{"formula": "N atom occupying a grain-boundary interstice in hcp Ru, asymmetric 70° boundary, (10 6̄ 4̄ 1)/(8 6̄ 2̄ 9̄)", "case": "site ranked 118 of 130 from the most stable by a learned potential, 0.99 solute atoms per nm²", "xc": "r2SCAN + Landauer transport", "remark": "this method missed its lab check on pure metals' clean boundaries", "RA_doped − RA_clean [fΩ m²]": 0.071, "areal resistance [fΩ m²]": 0.831, "average reflection probability R for electrons incident from the (10 6̄ 4̄ 1) grain [%]": 54.0, "average reflection probability R for electrons incident from the (8 6̄ 2̄ 9̄) grain [%]": 59.5, "Landauer conductance divided by cross-sectional area [×10¹⁵ S/m²]": 0.6828}